Calculated properties

Calculations on Ca3(BO3)P (P63/mmc) with r2SCAN+rVV10 yield a stabilisation energy of the self-trapped hole relative to the delocalised hole of 0.26 eV and a hole polaron level above the VBM of 0.77 eV. Calculations on orthorhombic magnesium germanium nitride (Pna21, No. 33) with r²SCAN yield a stabilisation energy of the self-trapped hole relative to the delocalised hole of 0.04 eV and a hole polaron level above the VBM of 0.59 eV.